Calculated properties

1. cesium potassium cadmium phosphide Cs2K2CdP2 (R-3m, rhombohedral): r²SCAN formation energy -0.5 eV atom⁻¹
2. strontium aluminum oxide SrAlO3 (Pm-3m, cubic): MACE-MPA-0 (machine-learned potential) incompressibility 137 GPa
3. VWB2 (Amm2): PBEsol+DMFT theoretical band gap E_g 0.0 eV
4. Sn5SiN8 (R-3m): AM05 electron effective mass 0.13 m_0
5. Hg4CdSSe4 (010) surface (Imm2, orthorhombic), 8.6 Å film: HSE12s (remark: doubtful: it includes the strain energy of another functional's geometry) E_surf 0.2 J/m^2
6. ordered PuSe0.25S0.75 (Pm-3m, cubic), neutral S vacancy, 32-atom cell: PBEsol average outward breathing displacement of the defect's nearest neighbours 0.038 Å, maximum displacement of a host atom from its unrelaxed position 0.042 Å
7. Ni-Cu-Sn compound Ni2CuSn4 (R-3m, rhombohedral), (10-11)-oriented surface, 3.6 Å film: HSE06 theoretical band gap E_g 0.0 eV
8. strontium titanium osmium oxide Sr2TiOsO6 (Fm-3m, cubic), N atom occupying an O lattice site, 1 in 18: r²SCAN density of states N(E) averaged over approximately E_F ± 0.4 eV 0.396 states/eV per atom
9. Ge2Si3C3 (Amm2, orthorhombic), neutral Si vacancy (3-fold site), 32-atom cell: PBEsol density of states N(E) averaged over approximately E_F ± 0.4 eV 0.118 states/eV per atom
10. ordered Hg0.5Zn0.5S (R3m, rhombohedral), neutral Hg-on-Zn antisite defect, 28-atom cell: HSE06 average outward breathing displacement of the defect's nearest neighbours 0.169 Å, maximum displacement of a host atom from its unrelaxed position 0.172 Å
11. Pd-Au-Sn compound Pd2AuSn4 (C2/m, monoclinic), (110)-oriented surface, 11.2 Å film: PBEsol E_surf 0.8 J/m^2
12. Zr5TaZn4 (P4/mmm), (110) surface, 7.1 Å film: MACE-MPA-0 (machine-learned potential) E_surf 1.6 J/m^2